We ran DFT-LDA on a (0 1 1)-oriented Lu₂Ni₂Al surface (space group Immm, no. 71) (without spin polarization) and found that its electron work function is 3.5 eV.
When a (213̄1)-oriented YPt₅ surface (space group P6/mmm, no. 191) is calculated with r2SCAN meta-GGA, the electron work function is 4.9 eV.
When a (101̄1)-oriented Y₅Ge₃ surface (space group P6₃/mcm, no. 193) is calculated with r2SCAN+rVV10, the electron work function is 3.1 eV.
We ran r2SCAN+rVV10 on the (120) surface of Hf3Si (space group P42/n) and found that its electron work function is 3.8 eV.
When a (1 3 1)-oriented La₂TlN surface (space group Cmcm, no. 63) is calculated with r2SCAN meta-GGA, the electron work function is 2.7 eV.
We ran r2SCAN+rVV10 on a (0 0 1)-oriented Sb₃Te surface (space group Cmcm, no. 63) and found that its electron work function is 4.2 eV.
When the (111) surface of Sc3Ir4Zn (space group P4/mmm) is calculated with r2SCAN meta-GGA, the electron work function is 4.1 eV.
We ran r2SCAN meta-GGA on a (0001)-oriented Ta₂C surface (space group R3̄m, no. 166) and found that its electron work function is 5.0 eV.
We ran r2SCAN meta-GGA on a (0 1 0)-oriented ScMgCo₄B₄ surface (space group Cmmm, no. 65) (without spin polarization) and found that its electron work function is 3.2 eV.
When a (011̄5)-oriented rhombohedral MoB₂ surface is calculated with r2SCAN+rVV10, the electron work function is 4.5 eV.
We ran r2SCAN meta-GGA on a (011̄2)-oriented Hf₂N surface (space group P3̄m1, no. 164) and found that its electron work function is 3.0 eV.
We ran r2SCAN meta-GGA on a (1 0 0)-oriented ordered Ta₀.₁₂₅Nb₀.₈₇₅ surface (space group I4/mmm, no. 139) and found that its electron work function is 4.6 eV.
We ran r2SCAN+rVV10 on a (1 1 0)-oriented Sc₂SbS surface (space group Pnma, no. 62) and found that its electron work function is 3.0 eV.
We ran r2SCAN meta-GGA on the (110) surface of Co6Sn2B (space group Fm-3m) and found that its electron work function is 4.3 eV.
When a (0 1 0)-oriented Ti₃GaC surface (space group Cmcm, no. 63) is calculated with r2SCAN meta-GGA, the electron work function is 4.1 eV.
We ran r2SCAN+rVV10 on the (21-30) surface of Y2ReAl3 (space group P63/mmc) and found that its electron work function is 3.6 eV.
We ran r2SCAN+rVV10 on the (010) surface of Sc3InS (space group Pnma) and found that its electron work function is 3.0 eV.
We ran r2SCAN meta-GGA on a (2 1 0)-oriented RbPd₄S₂ surface (space group P4₂/mnm, no. 136) and found that its electron work function is 3.8 eV.
When a (1 0 2)-oriented FeCuAl surface (space group P4/nmm, no. 129) is calculated with r2SCAN meta-GGA, the electron work function is 4.4 eV.
When a (0 1 1)-oriented Ta₂V₃Si₃ surface (space group Ibam, no. 72) is calculated with r2SCAN meta-GGA, the electron work function is 4.2 eV.
We ran r2SCAN meta-GGA on a (101̄1)-oriented Ba₆Pd₂Ag surface (space group P3̄1m, no. 162) and found that its electron work function is 2.3 eV.
When the (10-10) surface of PtPb (space group P63/mmc) is calculated with r2SCAN meta-GGA, the electron work function is 4.1 eV.
We ran r2SCAN meta-GGA on a (1 0 1)-oriented Ba₃PdAs₂ surface (space group Pnma, no. 62) and found that its electron work function is 2.0 eV.
We ran r2SCAN meta-GGA on the (001) surface of PrRuSi (space group P4/nmm) and found that its electron work function is 2.5 eV.
We ran r2SCAN+rVV10 on a (1 0 2)-oriented Er₂CuAl surface (space group P4/mmm, no. 123) and found that its electron work function is 3.6 eV.
We ran r2SCAN meta-GGA on the (021) surface of Lu3Co2Si3 (space group Cmcm) and found that its electron work function is 3.2 eV.
We ran r2SCAN meta-GGA on a (1 0 3)-oriented Lu₂RhHg surface (space group P4/mmm, no. 123) and found that its electron work function is 3.5 eV.
When a (011̄5)-oriented La₄Bi₃Te surface (space group R3̄m, no. 166) is calculated with r2SCAN+rVV10, the electron work function is 3.4 eV.
When the (103) surface of MnFe2Co3 (space group P4/mmm) is calculated with r2SCAN meta-GGA, the electron work function is 4.7 eV.
When the (201) surface of Ta2NbB2 (space group P4/mbm) is calculated with r2SCAN meta-GGA, the electron work function is 4.3 eV.
When a (3 1 1)-oriented C15 HfNi₂ surface (without spin polarization) is calculated with r2SCAN meta-GGA, the electron work function is 4.2 eV.
When the (01-15) surface of Y4N3 (space group R-3m) is calculated with r2SCAN+D4, the electron work function is 2.7 eV.